Computed values

Compound & Space group & System & Method & Remark & Isotropic ²⁷Al hyperfine coupling a [MHz] & Axial ²⁷Al hyperfine coupling b (A∥ = a + 2b) [MHz] \\
\hline
wurtzite AlN & P63mc & Ti on Al's site, charge 0, spin 1/2, about Cs symmetry, nucleus: Al with 4 N at 1.88 to 1.90 Å, 3.16 Å from the atom with the most spin, mean of 2 alike & PBEsol on HSE06 geometries & the isotropic part lacks core polarization & 10.6 & 1.14 \\
alpha-Al$_{2}$O$_{3}$ & - & Y–vacancy defect pair (Y$_\text{Al}$–V$_\text{O}$), charge +1, spin 1/2, about C1 symmetry, nucleus: Al with 5 O at 1.75 to 1.97 Å, 3.83 Å from the atom with the most spin & HSE06 hybrid DFT & the isotropic part lacks core polarization & 23.6 & 4.86 \\